DFT results

crystal  system  functional  remark  theoretical average energy above E_V of the second-lowest majority-spin defect band in the gap [eV]  theoretical onset of the second-lowest majority-spin impurity band in the band gap above the VBM [eV]  theoretical E_max of the second-lowest majority-spin gap-state band above the VB edge [eV]  filling of the second-lowest majority-spin impurity band in the gap [%]  on-site V contribution to the second-lowest majority-channel impurity band in the forbidden gap [%]  contribution from atoms neighbouring the V impurity to the second-lowest-lying majority-spin defect band in the gap [%]
β-Ga2O3 (C2/m) with V on 8.33% of the Ga sites (3.2×10²¹ cm⁻³)  periodic array of neutral dopants, site beside 6 O, at the undoped r2SCAN lattice, no spin-orbit coupling  r2SCAN meta-GGA  not checked against measurements  2.31  2.26  2.37  100  84  9